Simulation summary

BEEF-vdW on rev-vdW-DF2 geometries run on bare WC(0001), ending in W, ordered monolayer of the carboxylic acid C13H26O2 (R-COOH → RCOO* + ½ H2, R = dodecyl), packing density 4.55 molecules/nm², 1 per supercell (remark: this kind of calculation missed its lab check; such changes were mostly too negative; a carboxylate has bent over, and binds through its carbon too) finished: work function change upon coating = -0.48 eV
rev-vdW-DF2 run on unfunctionalized NiAl(110), ordered monolayer of the amine C18H39N (R-NH2 → RNH2*, R = octadecyl), packing density 4.33 molecules/nm², 1 per supercell (remark: not checked against measurements) finished: reaction energy per molecule relative to the uncoated surface and gas-phase molecules (negative = favorable) = -2.24 eV, ΔE_rxn per unit area (vs uncoated surface + gas, negative if exothermic) = -9.7 eV/nm², work function of the surface without the monolayer = 4.97 eV